{"formula": "zinc oxide (ZnO)", "case": "O-site C, charge 0, spin 1, about C1 symmetry, nucleus: Zn with 3 O at 1.96 to 2.00 Å and 1 C at 2.01 Å, 2.01 Å from the atom with the most spin", "xc": "PBEsol on HSE06 geometries", "remark": "the isotropic part lacks core polarization", "isotropic ⁶⁷Zn hyperfine coupling a [MHz]": 13.6, "axial ⁶⁷Zn hyperfine coupling b (A∥ = a + 2b) [MHz]": 4.67}
{"formula": "IGZO (InGaZnO4)", "sg": "P2/m", "case": "Li-Si pair (Li_Zn–Si_Ga), Ga and Zn ordered in rows, charge +1, spin 1/2, about C1 symmetry, nucleus: Zn with 4 O at 1.97 to 2.03 Å, 2.03 Å from the atom with the most spin", "xc": "HSE06", "remark": "the isotropic part lacks core polarization", "isotropic ⁶⁷Zn hyperfine coupling a [MHz]": -13.7, "axial ⁶⁷Zn hyperfine coupling b (A∥ = a + 2b) [MHz]": -0.74}